Computed values

We ran PBEsol on HSE06 geometries on an O vacancy (charge +2; 5.5 Å into the amorphous ZrO2 from the interface; nearest its centre are O at 2.1 Å, O at 2.2 Å and Zr at 2.2 Å) in a stack of non-crystalline ZrO2 layer over a non-crystalline Al2O3 underlayer (remark: atoms' shifts narrowly missed their lab check; one small model of the interface; includes a wider rearrangement of the stack) and found that its defect-induced Zr 3d core-level binding-energy shift without final-state effects, for an individual atom 2.4 Å from the defect centre is 0.32 eV, its defect-induced O 1s core-level binding-energy shift without final-state effects, for an individual atom 2.8 Å from the defect centre is -0.07 eV, its defect-induced O 1s core-level binding-energy shift without final-state effects, for an individual atom 3.0 Å from the defect centre is 0.40 eV, its defect-induced O 1s core-level binding-energy shift without final-state effects, for an individual atom 3.3 Å from the defect centre is 0.12 eV, its defect-induced O 1s core-level binding-energy shift without final-state effects, for an individual atom 3.4 Å from the defect centre is 0.13 eV and its defect-induced O 1s core-level binding-energy shift without final-state effects, for an individual atom 3.5 Å from the defect centre is 0.28 eV.